ZrNi<sub>2</sub>Ga/4H-SiC(0001)
functional: DFT (r2SCAN)
interfacial energy σ: 1.44 J/m^2

ZrW2 on CdSe(0001)
functional: DFT (r2SCAN)
interfacial energy σ: 0.25 J/m^2

Ta<sub>2</sub>B/4H-SiC(000-1)
functional: DFT (r2SCAN)
interfacial energy σ: 2.45 J/m^2

Tm/SiGe(110)
functional: DFT (r2SCAN)
interfacial energy σ: -2.84 J/m^2

VB<sub>2</sub>/β-Ga<sub>2</sub>O<sub>3</sub>(100)
functional: DFT (r2SCAN)
interfacial energy σ: 0.09 J/m^2

AuGa on CdSe(0001)
functional: DFT (r2SCAN)
interfacial energy σ: 0.38 J/m^2

TaAl<sub>3</sub>/AlGaN<sub>2</sub>(0001)
functional: DFT (r2SCAN)
interfacial energy σ: 1.29 J/m^2

V<sub>3</sub>Pd/H-terminated diamond(110)
functional: DFT (r2SCAN)
interfacial energy σ: 1.46 J/m^2

Na/AlGaN<sub>2</sub>(0001)
functional: DFT (r2SCAN)
interfacial energy σ: 1.10 J/m^2

VSb2 on 3C-SiC(110)
functional: DFT (r2SCAN)
interfacial energy σ: 1.85 J/m^2

Hf<sub>5</sub>Ga<sub>3</sub>/Si(111)
functional: DFT (r2SCAN)
interfacial energy σ: -0.15 J/m^2

PdGa<sub>5</sub>/SiGe(001)
functional: DFT (r2SCAN)
interfacial energy σ: 0.67 J/m^2

NbCrN/Ge(001)
functional: DFT (r2SCAN)
interfacial energy σ: 0.62 J/m^2

LaH<sub>2</sub>/ZnO(0001)
functional: DFT (r2SCAN)
interfacial energy σ: -4.41 J/m^2

ZrSi2 on O-terminated diamond(110)
functional: DFT (r2SCAN)
interfacial energy σ: -3.64 J/m^2

La3Sn7 on GaN(10-10)
functional: DFT (r2SCAN)
interfacial energy σ: 0.86 J/m^2

TaNi2Ga on 4H-SiC(0001)
functional: DFT (r2SCAN)
interfacial energy σ: 1.60 J/m^2

Ti<sub>3</sub>SiC<sub>2</sub>/ZnTe(001)
functional: DFT (r2SCAN)
interfacial energy σ: -0.59 J/m^2

Au<sub>5</sub>Sn/4H-SiC(0001)
functional: DFT (r2SCAN)
interfacial energy σ: 1.22 J/m^2

TiZn<sub>2</sub>/4H-SiC(0001)
functional: DFT (r2SCAN)
interfacial energy σ: 0.67 J/m^2

Hf<sub>2</sub>Ga<sub>3</sub>/In<sub>2</sub>AsP(110)
functional: DFT (r2SCAN)
interfacial energy σ: 0.76 J/m^2

ErSi/Si(001), with Se segregation
functional: DFT (r2SCAN)
interfacial energy σ: 0.67 J/m^2

ScAs/Ga<sub>2</sub>AsP(001)
functional: DFT (r2SCAN)
interfacial energy σ: 0.91 J/m^2

AuIn2 on Ge(110)
functional: DFT (r2SCAN)
interfacial energy σ: 0.76 J/m^2

Ir/SiGe(110)
functional: DFT (r2SCAN)
interfacial energy σ: -1.11 J/m^2

Ho/AlSb(001)
functional: DFT (r2SCAN)
interfacial energy σ: -1.92 J/m^2

ErAs/BP(110)
functional: DFT (r2SCAN)
interfacial energy σ: 1.96 J/m^2

Pd<sub>3</sub>B/diamond(001)
functional: DFT (r2SCAN)
interfacial energy σ: 4.37 J/m^2

Mo<sub>3</sub>Si/Si(001), with N segregation
functional: DFT (r2SCAN)
interfacial energy σ: 1.09 J/m^2

ScAl<sub>3</sub>/3C-SiC(001)
functional: DFT (r2SCAN)
interfacial energy σ: 1.84 J/m^2

Ta<sub>2</sub>B/GaN(000-1)
functional: DFT (r2SCAN)
interfacial energy σ: 1.41 J/m^2

YIr on ZnO(000-1)
functional: DFT (r2SCAN)
interfacial energy σ: -2.36 J/m^2